First-principles data

We ran DFT (r2SCAN) on Ba2Mg4Zn3In in P-4m2 and found that its magnetic moment on the barium atom is 0.05 Bohr magnetons.
When Co2CuPd9 in P4/mmm is calculated with DFT (r2SCAN), the magnetic moment on the cobalt atom is 2.34 Bohr magnetons.
We ran DFT (r2SCAN) on CoCrGaV in F-43m and found that its magnetic moment on the vanadium atom is -1.18 Bohr magnetons, its magnetic moment on the chromium atom is 2.16 Bohr magnetons and its magnetic moment on the cobalt atom is -0.06 Bohr magnetons.
When Ti9ZnIn2 in P4/mmm is calculated with DFT (r2SCAN), the magnetic moment on the zinc atom is -0.05 Bohr magnetons and the magnetic moment on the indium atom is -0.07 Bohr magnetons.
We ran r2SCAN+rVV10 on Cl6GaPaTl in P-31c and found that its magnetic moment on the protactinium atom is 0.93 Bohr magnetons.
We ran r2SCAN+rVV10 on Cl6Fr2RbYb in Fm-3m and found that its magnetic moment on the ytterbium atom is 0.90 Bohr magnetons.
When NbRu2Cu in P4/mmm is calculated with DFT (r2SCAN), the magnetic moment on the niobium atom is -0.11 Bohr magnetons, the magnetic moment on the ruthenium atom is 0.41 Bohr magnetons and the magnetic moment on the copper atom is 0.07 Bohr magnetons.
When Ni2MnIrO8 in Cmmm is calculated with r2SCAN+U, the magnetic moment on the nickel atom is 1.60 Bohr magnetons, the magnetic moment on the manganese atom is -2.36 Bohr magnetons and the magnetic moment on the iridium atom is -0.05 Bohr magnetons.
We ran r2SCAN+rVV10 on FeTe2Y6 in P-62m and found that its magnetic moment on the iron atom is 2.60 Bohr magnetons.
When C6Cs2FeN6Na in P2_1/c is calculated with DFT (r2SCAN), the magnetic moment on the iron atom is 0.87 Bohr magnetons.
When Mn3Ta2Se8 in Pbam is calculated with DFT (r2SCAN), the magnetic moment on the tantalum atom is -0.31 Bohr magnetons.
When La4Pt6O19 in I23 is calculated with DFT (r2SCAN), the magnetic moment on the platinum atom is 0.13 Bohr magnetons.
When Mn3S6Ti in R3 is calculated with DFT (r2SCAN), the magnetic moment on the titanium atom is 0.41 Bohr magnetons.
When Na4Pu3VS8 in R-3m is calculated with DFT (r2SCAN), the magnetic moment on the plutonium atom is 4.57 Bohr magnetons and the magnetic moment on the vanadium atom is 2.36 Bohr magnetons.
When GeMn4V3 in Pmmm is calculated with DFT (r2SCAN), the magnetic moment on the germanium atom is -0.06 Bohr magnetons.
When EuI3In in Cmcm is calculated with r2SCAN+rVV10, the magnetic moment on the europium atom is 6.92 Bohr magnetons.